DFT results

BaPdCd2 (Cmcm)
functional: r2SCAN
shear modulus: 20 GPa
Young's modulus (Y): 51 GPa